{"compound": "MoAs2", "space_group": "Pa-3", "measured": "MoAs2 (C2/m): band gap = 0 eV (a metal, no gap)", "method": "WC", "computed band gap [eV]": 0.00}
{"compound": "SrAl2ZrO6", "space_group": "P4/mmm, No. 123", "method": "PBE", "computed band gap [eV]": 1.76}
{"compound": "MgGeO2", "space_group": "P4/nmm, No. 129", "method": "HSE06@PBE", "computed band gap [eV]": 2.43}
{"compound": "BiInSe2Te", "system": "sheet, +1% biaxial strain in its plane", "method": "PBE0@PBE", "computed band gap [eV]": 2.13}
{"compound": "WMo3S6Se2", "space_group": "Pm, No. 6", "system": "-0.5% uniaxial strain along [010]", "method": "PBE0@PBE", "computed band gap [eV]": 2.02}
{"compound": "baddeleyite-type TiO2", "space_group": "P21/c, No. 14", "measured": "TiO2 (anatase, I41/amd): band gap = 3.2 eV", "method": "PBEsol0", "computed band gap [eV]": 4.52}
{"compound": "In3P2As", "space_group": "P3m1, No. 156", "method": "PBE0", "computed band gap [eV]": 1.84}
{"compound": "cubic CoZrF6", "method": "HSE06", "computed band gap [eV]": 0.00}
{"compound": "fluorite-type BaCl2", "system": "+1% uniaxial strain along [001]", "method": "GLLB-SC", "computed band gap [eV]": 9.65}
{"compound": "CrVO4-type PVO4", "space_group": "Cmcm", "system": "-3.6% uniaxial strain along [100]", "method": "PBEsol", "remark": "not the ground state", "computed band gap [eV]": 0.00}
{"compound": "TaNb2AsO10", "space_group": "Pm", "method": "HSE06@PBE", "computed band gap [eV]": 1.86}
{"compound": "HgAl2Te4", "space_group": "I-4", "method": "HSE06@PBE", "computed band gap [eV]": 1.86}
{"compound": "Ga6Al2P7As", "space_group": "P3m1", "method": "HSE06", "computed band gap [eV]": 2.05}
{"compound": "CdSnO2", "space_group": "P4mm, No. 99", "system": "on the lattice of PbSnO2", "method": "HSE06@PBE", "computed band gap [eV]": 1.15}
{"compound": "Mg2Zn3O5", "space_group": "R3m, No. 160", "measured": "Zn0.6Mg0.4O (alloy, wurtzite, P63mc): optical gap = 4.35 eV (film, 298 K, direct-gap plot, excitonic edge, barrier layer, optical transmittance)", "method": "PBEsol", "computed band gap [eV]": 1.16}
{"compound": "TlGa2AlP4", "space_group": "Pm, No. 6", "method": "HSE06@PBE", "computed band gap [eV]": 1.37}